Q: What does r2SCAN+rVV10 give for Tl2Cu3FeTe4 in C222?
A: The formation enthalpy is -0.18 eV atom⁻¹.

Q: What does r2SCAN meta-GGA give for AgZn6Ga2 in Immm?
A: The formation enthalpy is 0.03 eV atom⁻¹.

Q: What does r2SCAN meta-GGA give for Ir2RuFe in #139?
A: The formation enthalpy is -0.06 eV atom⁻¹.

Task: estimate the r2SCAN+rVV10 result for MnSn4Te5 in I4.
Answer: formation enthalpy -0.31 eV atom⁻¹

Q: What does r2SCAN meta-GGA give for Ir4ZrMg3 in #123?
A: The formation enthalpy is -0.61 eV atom⁻¹.

Task: estimate the r2SCAN meta-GGA result for ZnPt2Ba3 in #62.
Answer: formation enthalpy -0.70 eV atom⁻¹

Task: estimate the r2SCAN+rVV10 result for Cu2Rb2CsCl6 in #12.
Answer: formation enthalpy -1.57 eV atom⁻¹

Task: estimate the r2SCAN meta-GGA result for AlCuZr4 in #124.
Answer: formation enthalpy -0.21 eV atom⁻¹

Q: What does r2SCAN meta-GGA give for Al2ZrSc3 in #123?
A: The formation enthalpy is -0.33 eV atom⁻¹.

Task: estimate the r2SCAN+rVV10 result for Y3Se2 in P-3m1.
Answer: formation enthalpy -1.60 eV atom⁻¹

Task: estimate the r2SCAN meta-GGA result for Ru2Ba5O9Br2 in #194.
Answer: formation enthalpy -2.35 eV atom⁻¹

Q: What does r2SCAN meta-GGA give for IrPaLi2O6 in #148?
A: The formation enthalpy is -2.28 eV atom⁻¹.

Q: What does r2SCAN meta-GGA give for Zn4Ag5Cu2 in #12?
A: The formation enthalpy is 0.00 eV atom⁻¹.

Q: What does r2SCAN meta-GGA give for PuAlO3 in #221?
A: The formation enthalpy is -3.41 eV atom⁻¹.

Q: What does r2SCAN meta-GGA give for Ni7La3Ge4 in #12?
A: The formation enthalpy is -0.51 eV atom⁻¹.

Task: estimate the r2SCAN+U result for Co2V3WP6O24 in #1.
Answer: formation enthalpy -2.36 eV atom⁻¹

Task: estimate the r2SCAN+rVV10 result for CuCs2Br5 in #107.
Answer: formation enthalpy -1.19 eV atom⁻¹

Task: estimate the r2SCAN meta-GGA result for ScMgRhIn3 in Pmma.
Answer: formation enthalpy -0.48 eV atom⁻¹

Task: estimate the r2SCAN meta-GGA result for PbLi3 in #225.
Answer: formation enthalpy -0.39 eV atom⁻¹

Task: estimate the r2SCAN meta-GGA result for Sn6LaSr in #123.
Answer: formation enthalpy -0.47 eV atom⁻¹

Task: estimate the r2SCAN meta-GGA result for BaCd(CO3)2 in R-3.
Answer: formation enthalpy -1.95 eV atom⁻¹

Q: What does r2SCAN meta-GGA give for Ba4Ni3CoS8 in Amm2?
A: The formation enthalpy is -1.43 eV atom⁻¹.

Task: estimate the r2SCAN meta-GGA result for Rb6PoO6 in #148.
Answer: formation enthalpy -1.32 eV atom⁻¹

Q: What does r2SCAN meta-GGA give for DyBi2O4Cl in P4/mmm?
A: The formation enthalpy is -2.25 eV atom⁻¹.